Task: estimate the DFT-r2SCAN result for a Ga atom (bonded to 4 O; 2.32 Å from the defect) at interstitial H (charge -1; as a hydroxyl; nearest metals Ga at 2.3 Å, Ga at 2.4 Å, In at 2.7 Å, In at 2.8 Å and In at 3.0 Å) in a-InGaZnO (In:Ga:Zn = 2:3:1) (remark: not checked against measurements; a learned potential made the glass; metals trap two of the electrons, and in HSE06 such forms are almost never as stable as charge +1; includes a lasting rearrangement of the glass; without the cell's charged background, about 0.2 eV higher per unit of positive charge; with the core hole its sign may differ).
Answer: initial-state Ga 1s binding-energy shift (relative to its element's mean in the defect-free film) 0.17 eV and initial-state Ga 1s binding-energy shift (relative to the same atom without the defect) 0.39 eV

Q: What does DFT-r2SCAN give for a Ga atom (bonded to 4 O; 3.06 Å from the defect) at an O vacancy (charge +2; the missing O was bonded to 3 Ga; nearest metals Ga at 1.8 Å, Ga at 2.5 Å, Ga at 2.5 Å, Ga at 2.5 Å and Ga at 3.1 Å) in amorphous Ga₂O₃ (remark: not checked against measurements; a learned potential made the glass; includes a lasting rearrangement of the glass; without the cell's charged background, about 0.2 eV higher per unit of positive charge; with the core hole its sign may differ)?
A: The initial-state Ga 1s binding-energy shift (relative to its element's mean in the defect-free film) is 0.39 eV and the initial-state Ga 1s binding-energy shift (relative to the same atom without the defect) is 0.18 eV.

Task: estimate the DFT-r2SCAN result for a Ga atom (bonded to 5 O; 3.87 Å from the defect) at an O vacancy with one H 2.3 Å away (charge -1; as H on metal; the missing O was bonded to 1 In and 3 Ga; the metals nearest to the vacant site are Ga at 1.6 Å, Ga at 1.7 Å, Ga at 2.3 Å, In at 2.7 Å and Ga at 3.3 Å) in a-InGaO (In:Ga = 1:2) (remark: not checked against measurements; a learned potential made the glass; metals trap two of the electrons, and in HSE06 such forms are almost never as stable as charge +1; without the cell's charged background, about 0.2 eV higher per unit of positive charge; with the core hole its sign may differ).
Answer: initial-state Ga 1s binding-energy shift (relative to its element's mean in the defect-free film) -0.43 eV and initial-state Ga 1s binding-energy shift (relative to the same atom without the defect) -0.30 eV

Q: What does DFT-r2SCAN give for a Ga atom (with a share of the trapped electrons; neighbours O at 1.83, 1.92 and 1.94 Å; nearest metal Zn at 2.35 Å; 3.32 Å from the defect) at interstitial H (charge -1; as a hydroxyl; nearest metals Zn at 2.5 Å, Ga at 2.6 Å, Ga at 2.6 Å, Zn at 2.7 Å and Zn at 2.9 Å) in amorphous Ga-Zn oxide (Ga:Zn = 1:1) (remark: not checked against measurements; a learned potential made the glass; metals trap two of the electrons; without the cell's charged background, about 0.2 eV higher per unit of positive charge; with the core hole its sign may differ)?
A: The initial-state Ga 1s binding-energy shift (relative to its element's mean in the defect-free film) is -0.44 eV and the initial-state Ga 1s binding-energy shift (relative to the same atom without the defect) is 0.01 eV.

Q: What does DFT-r2SCAN give for a Ga atom (bonded to 4 O; 2.78 Å from the defect) at an O vacancy holding two H (charge 0; as two H on metals; the missing O was bonded to 1 In, 1 Ga and 1 Zn; nearest metals Zn at 2.1 Å, Ga at 2.2 Å, In at 2.6 Å, Ga at 2.8 Å and Zn at 3.1 Å) in a-InGaZnO (In:Ga:Zn = 1:4:1) (remark: not checked against measurements; a learned potential made the glass; with the core hole its sign may differ)?
A: The initial-state Ga 1s binding-energy shift (relative to its element's mean in the defect-free film) is 0.01 eV and the initial-state Ga 1s binding-energy shift (relative to the same atom without the defect) is 0.11 eV.

Q: What does DFT-r2SCAN give for a Ga atom (bonded to 4 O; 3.28 Å from the defect) at interstitial H (charge -1; as H on metal; nearest metals Ga at 1.5 Å, Zn at 2.0 Å, Ga at 3.0 Å, Ga at 3.3 Å and Ga at 3.3 Å) in a-GaZnO (Ga:Zn = 5:1) (remark: not checked against measurements; a learned potential made the glass; usually not the lowest form at this charge; includes a lasting rearrangement of the glass; without the cell's charged background, about 0.2 eV higher per unit of positive charge; with the core hole its sign may differ)?
A: The initial-state Ga 1s binding-energy shift (relative to its element's mean in the defect-free film) is -0.18 eV and the initial-state Ga 1s binding-energy shift (relative to the same atom without the defect) is 0.17 eV.

Q: What does DFT-r2SCAN give for a Ga atom (bonded to 4 O; 3.90 Å from the defect) at interstitial H (charge -1; as a hydroxyl; nearest metals Zn at 2.3 Å, Zn at 2.4 Å, Zn at 2.6 Å, Zn at 2.7 Å and Ga at 3.0 Å) in a-GaZnO (Ga:Zn = 1:2) (remark: not checked against measurements; a learned potential made the glass; metals trap two of the electrons, and in HSE06 such forms are almost never as stable as charge +1; includes a lasting rearrangement of the glass; without the cell's charged background, about 0.2 eV higher per unit of positive charge; with the core hole its sign may differ)?
A: The initial-state Ga 1s binding-energy shift (relative to its element's mean in the defect-free film) is 0.18 eV and the initial-state Ga 1s binding-energy shift (relative to the same atom without the defect) is 0.14 eV.

Task: estimate the DFT-r2SCAN result for a Ga atom (bonded to 4 O; 3.66 Å from the defect) at an O vacancy (charge 0; the missing O was bonded to 2 Ga and 2 Zn; nearest metals Zn at 2.1 Å, Ga at 2.2 Å, Ga at 2.2 Å, Zn at 2.3 Å and Ga at 3.5 Å) in amorphous Ga-Zn oxide (Ga:Zn = 2:1) (remark: not checked against measurements; a learned potential made the glass; with the core hole its sign may differ).
Answer: initial-state Ga 1s binding-energy shift (relative to its element's mean in the defect-free film) -0.06 eV and initial-state Ga 1s binding-energy shift (relative to the same atom without the defect) 0.09 eV